HSE06 ΔSCF on r2SCAN+rVV10 geometries run on hydroxylated monoclinic HfO2(001), with 7.6 bridging OH per nm², surface O atom (bonded to 2 Hf, and to Cl of the adsorbate; level with the adsorbate-free surface's top heavy atom) beside reacted ClF3 (split into ClF2 (on Hf and O) and F (on Hf)), coverage 0.95 per nm² (remark: its lab check passed, but had no case like this; other products may be lower; less sure, as electrons probably drifted into a level that the hole pulls down) finished: O 1s core-level binding energy (CLBE, from the surface's pre-adsorption vacuum level, aligned to one measured peak) = 539.03 eV, O 1s CLS relative to the substrate component = 3.72 eV
DFT (r2SCAN) run on monoclinic P21/c HfO₂ with 6.25% cation-site Gd doping and 1.56% of O sites vacant for charge compensation, Hf₃₀Gd₂O₆₃ SQS supercell, one configuration, matched to the polar phase's (111) plane at -1% biaxial strain, own lowest-energy orientation (remark: not checked against measurements; the monoclinic phase is strongly distorted) finished: relative energy with respect to the ferroelectric Pca2_1 film = 8.3 meV per formula unit
LAK ΔSCF on r2SCAN geometries run on a-InZnO (In:Zn = 1:5), Zn atom (with a share of the trapped electrons; neighbours O at 1.95, 2.04 and 2.06 Å; nearest metal Zn at 2.46 Å; 1.81 Å from the defect) at an O vacancy (charge 0; the missing O was bonded to 4 Zn; nearest metals Zn at 1.7 Å, Zn at 1.7 Å, Zn at 1.8 Å, Zn at 2.4 Å and Zn at 3.2 Å) (remark: not checked against measurements; a learned potential made the glass) finished: Zn 2p core-level binding energy shift relative to the Zn average in the defect-free film = 0.30 eV
PBE0-D3(BJ) run on gas-phase reaction SnCp2 → SnCp + Cp (remark: not checked against measurements) finished: reaction entropy at a temperature of 298 K and a pressure of 1 bar = 186 J/(mol K)
r2SCAN-D4/SMD//B3LYP-D4 with no outer waters run on aqueous conversion of [Ce(C4H4O5)(H2O)6]⁺ (tricapped trigonal prismatic, doublet, ligand bound by 1 alcohol OH and 2 carboxyl O, protonated at coordinated alcohol O) to [Ce(C4H4O5)(H2O)7]⁺ (dodecahedral, doublet, ligand bound by 1 carboxyl O, protonated at alcohol O), balanced by liquid water; ligand, in any protonation state: L-malate (remark: not checked against measurements; Ce's f orbital was held fixed, which can move it by several kJ/mol) finished: standard ΔG at 25 °C = 1.9 kJ/mol
RPBE//rev-vdW-DF2 run on dissociation of adsorbed NO into adsorbed N and adsorbed O on Hf/N-terminated HfN(100) (remark: not checked against measurements) finished: energy change of the surface reaction, each species adsorbed on its own = -1.44 eV
DFT (r2SCAN) run on a-GaZnO (Ga:Zn = 2:1), O atom (bonded to 2 Ga and 1 Zn; 2.85 Å from the defect) at interstitial H (charge -1; as a hydroxyl; nearest metals Ga at 2.5 Å, Zn at 2.5 Å, Zn at 2.5 Å, Ga at 3.0 Å and Ga at 3.0 Å) (remark: not checked against measurements; a learned potential made the glass; metals trap two of the electrons; includes a lasting rearrangement of the glass; without the cell's charged background, about 0.2 eV higher per unit of positive charge; with the core hole its sign may differ) finished: O 1s XPS binding energy shift (initial-state approximation) referenced to the mean of all O sites in the defect-free film = -0.43 eV, defect-induced initial-state shift in the O 1s binding energy of the same atom = -0.07 eV
r2SCAN+rVV10 run on Si(100)-(2×1), with one H on each dimer atom, band of the O-C stretch of CH3 bonded to O (mixed with the rock of CH3 bonded to O; one mode per cell) at the reacting site after the step Si-H* + Hf(MeCp)2Me(OMe) → Si-Hf(MeCp)2(OMe)* + CH4, 1.2 nm² cell (remark: not checked against measurements; the product may have lower forms) finished: IR band intensity per simulation cell (electric field along the surface normal) = 6.5 km/mol
rev-vdW-DF2 run on bare Re(0001) surface, ordered monolayer of the carboxylic acid C9H18O2 (R-COOH → RCOO* + ½ H2, R = octyl), areal density 4.36 nm⁻², 2-molecule supercell (remark: this kind of calculation missed its lab check) finished: monolayer height, measured from the uncoated surface's highest atom to the molecules' highest atom with H omitted = 10.6 angstrom
DFT (PBEsol) run on manganese cluster (n = 3) on a bare RuO₂(110) substrate (remark: the slab's magnetism may be an artefact; the same calculation in r2SCAN+rVV10 missed its lab check; reactions weren't searched for, so a lower one may exist) finished: relative energy of the surface-bond-cleaving geometry versus the lowest-lying intact geometry = -0.73 eV
LAK on r2SCAN geometries run on InAlP2 (P-4m2) with Te on 3.12% of the P sites (6.8×10²⁰ cm⁻³), ordered alloy, periodic array of neutral dopants, at the undoped r2SCAN lattice, no spin-orbit coupling (remark: not checked against measurements; the sampled k-points may miss some valleys) finished: Fermi level position above the CBM (pristine host, same electron density, compensating jellium) = 0.247 eV
PBE0-D3(BJ)//ωB97X-D3(BJ) run on gas-phase ion-pair formation e⁻ + BMe2(OPh) → BMe2⁺ + OPh⁻ + e⁻ (remark: not checked against measurements) finished: thermochemical onset at 0 K = 8.77 eV
r2SCAN+rVV10//rev-vdW-DF2 run on CH₃CH(CH₃)NC(CH₂)NCH(CH₃)CH₃* → CH₃CH(CH₃)NC(CH₂)NC(CH₃)CH₃* + H* on Al/Cu-terminated η2-CuAl(001) (axes b < c < a) (remark: the same calculation in rev-vdW-DF2 missed its lab check) finished: activation energy (E_a) relative to the adsorbed reactant state = 1.44 eV
DFT (r2SCAN) run on fcc Rh Σ3(112)[1-10] symmetrical tilt grain boundary with Pd solute, replacing the most tightly squeezed rhodium atom, one solute atom for every 0.71 nm² (remark: this method missed its lab check) finished: E_seg relative to a substitutional site in bulk Rh (negative if bound) = 0.02 eV
harmonic transition-state theory on optB88-vdW//rev-vdW-DF2 run on reaction AlH3(N(CH3)3)* → AlH3* + N(CH3)3* on Al-terminated γ-TiAl(110) precovered with 3.7 CH3CH(CH3)O per nm², supercell area of 1.37 nm² (remark: the same calculation in rev-vdW-DF2 missed its lab check on clean surfaces' barriers; the layer rearranges into a higher form than its reference, and a lower one may exist; it may split as it lands; the search may have missed a lower arrangement of the layer; the barrier may be far too high, as the top wasn't joined to the reactant; no saddle, as the path falls straight to the products; may be too fast, as any rise to the separated fragments isn't counted) finished: log₁₀ of the forward rate constant k_f (s⁻¹) at 200 °C = 6.0, log₁₀ of the forward rate constant k_f (s⁻¹) at 300 °C = 7.4, log₁₀ of the forward rate constant k_f (s⁻¹) at 400 °C = 8.4
DFT (r2SCAN) run on O vacancy near the amorphous Y₂O₃/amorphous SiO₂ interface, 2-coordinated site (all Si) in amorphous SiO₂, 3.0 Å away from interface 1 (remark: one site in one model; shallow levels aren't counted; a nearby site is lower; a lower state of another sort isn't counted; includes a wider rearrangement of the stack) finished: stable charge state at the a-Y₂O₃ VBM = 2 e, most stable charge state when E_F lies at the CBM of a-Y₂O₃ = 0.00 e